- Nb$_{4}$AsP$_{3}$ (Cm), Te$_{\mathrm{As}}$ (site 1 of 2), 1 in 4: HSE06 hybrid DFT (remark: doubtful: the average over energy may be far from the value at the Fermi level itself, and can even change the other way) electronic density of states near the Fermi level (within about 0.4 eV) 0.225 states/eV per atom
- TaFeRhZn (F-43m): OFR2 electronic density of states near the Fermi level (within about 0.4 eV) 0.295 states/eV per atom
- NiSn$_{2}$F$_{6}$, Pt$_{\mathrm{Ni}}$ in a sheet, 1 in 4: HSE12 (remark: doubtful) EA 3.70 eV
- L12 Fe$_{3}$Ge, Re$_{\mathrm{Fe}}$, 8.33% Re: PBEsol+DMFT long-time d-shell moment in the paramagnet (maximum over sites) 1.728 μ_B, largest instantaneous d-shell moment m$_{inst}$ 2.275 μ_B
- Cu$_{2}$PtCo (P4mm), (1 1 0) facet, 3.8 Å film: PBEsol+SOC work function φ 5.14 eV
- In$_{2}$AlPdRh$_{2}$Zr$_{3}$ (Amm2): MS-B86bl volume per atom 18.5 Å3/atom
- Ni$_{4}$CaB (P6/mmm), C$_{\mathrm{B}}$, 1 in 6: r2SCAN meta-GGA electronic density of states near the Fermi level (within about 0.4 eV) 0.850 states/eV per atom
- Hg$_{2}$Cd$_{2}$SSe$_{3}$ (P3m1), (11$\bar{2}$0) facet, 6.4 Å film: DFT-LDA (remark: doubtful: it includes the strain energy of another functional's geometry) specific surface energy 0.40 J m-2
- Co$_{3}$CrTa$_{2}$ (R$\bar{3}$m), Ni$_{\mathrm{Co}}$, 1 in 12: r2SCAN meta-GGA electronic density of states near the Fermi level (within about 0.4 eV) 1.186 states/eV per atom
- Au$_{3}$Ni$_{4}$ (I4/mmm): HSE06 hybrid DFT calculated VBM–CBM gap 0.00 eV
- CrWO$_{4}$ (Cmmm): PBEsol+DMFT (remark: not the ground state) calculated VBM–CBM gap 0.00 eV
- Al$_{3}$Ga$_{8}$ (C2/m), neutral V$_{\mathrm{Al}}$ (next to 1 Al and 11 Ga), 44-atom cell: r2SCAN meta-GGA electronic density of states near the Fermi level (within about 0.4 eV) 0.356 states/eV per atom
- ZnCdMg$_{2}$S$_{4}$ (I$\bar{4}$2m), Cu$_{\mathrm{Cd}}$, 1 in 4: DFT (PBEsol) total spin moment m$_{s}$ of the cell 1 μ_B, largest on-site spin moment 0.356 μ_B
- RbMnVBr6 (P312), (11-20) surface, 10.0 Å film: vdW-DF-cx VBM depth below vacuum 5.34 eV
- Ta$_{5}$HfC$_{6}$ (P4/mmm), neutral V$_{\mathrm{Ta}}$ (site 1 of 3), 48-atom cell: r²SCAN+SOC electronic density of states near the Fermi level (within about 0.4 eV) 0.266 states/eV per atom
- InPtF$_{6}$ (C2/m), two-dimensional crystal, 1 layer: rVV10 cleaving energy 0.29 J m-2
- Te$_{2}$SeO$_{7}$ (Pmn2$_{1}$): SevenNet-l3i5+D3(BJ) (machine-learned potential) VRH shear modulus G 16.17 GPa, E$_{VRH}$ 40.63 GPa, isotropic Poisson ratio (VRH) 0.256
- AlGa$_{4}$Co (I4/mcm), neutral V$_{\mathrm{Ga}}$, 24-atom cell, from the pure elements: r2SCAN meta-GGA defect formation enthalpy ΔH$_{f}$ 0.62 eV
- Ru2BiO6 (P-31m): BLYP electronic density of states near the Fermi level (within about 0.2 eV) 0.799 states/eV per atom
- Fe$_{3}$MoZr$_{2}$ (R$\bar{3}$m), Y$_{\mathrm{Zr}}$, 1 in 12: HSE06 hybrid DFT (remark: doubtful: it includes the strain energy of another functional's geometry) energy of substitution 0.79 eV
- Ga$_{3}$Ni$_{9}$BC$_{2}$ (P$\bar{3}$m1): EV93 electronic density of states near the Fermi level (within about 0.4 eV) 0.546 states/eV per atom
- Zn$_{2}$Mg$_{3}$ (C2/m), Cu$_{\mathrm{Zn}}$, 1 in 12: HSE06 hybrid DFT energy of substitution -0.12 eV
- CuTiHf (I4mm): DFT (PBEsol) bulk elastic modulus 133 GPa
- HfIn$_{2}$SiO$_{7}$ (Cm): SevenNet-l3i5+D3(BJ) (machine-learned potential) volume per atom 13.7 Å3/atom
- CaB$_{2}$F$_{8}$ (C2/m): N12-SX calculated VBM–CBM gap 10.54 eV
- potassium hexafluoroiridate(V) (KIrF$_{6}$) (R$\bar{3}$m), (11$\bar{2}$0) facet, 3.8 Å film: HISS calculated VBM–CBM gap 3.03 eV
- BiIrSc$_{2}$O$_{8}$ (Cmmm), neutral F$_{\mathrm{i}}$, 24-atom cell, from the pure elements: HSE06 hybrid DFT (remark: not the ground state; doubtful: it includes the strain energy of another functional's geometry) defect formation enthalpy ΔH$_{f}$ 0.89 eV
- W$_{2}$NbS$_{3}$Te$_{3}$ (Cm), two-dimensional crystal, 3 layers: rVV10 electronic density of states near the Fermi level (within about 0.2 eV) 0.442 states/eV per atom
- Cu4Ge2Te5Se (P1): MACE-MPA-0 (machine-learned potential) formation energy -0.14 eV atom⁻¹
- Hf$_{5}$ScN$_{6}$ (C2/m), neutral V$_{\mathrm{Hf}}$ (site 1 of 3), 36-atom cell, from the pure elements: r2SCAN meta-GGA (remark: doubtful) defect formation enthalpy ΔH$_{f}$ 1.48 eV
- ZnAuSrSi$_{2}$ (I$\bar{4}$m2): DFT (PBEsol) c$_{33}$ 167.6 GPa, c$_{44}$ 60.11 GPa, isotropic Poisson ratio (VRH) 0.256, polycrystalline longitudinal sound velocity 4.659 km s⁻¹, polycrystalline transverse sound velocity 2.667 km s⁻¹, elastic Debye temperature θ$_{D}$ 331.9 K
- W$_{3}$S$_{4}$Te$_{2}$ (Cm), two-dimensional crystal, 2 layers: r²SCAN+D3(BJ) (remark: doubtful) EA 3.17 eV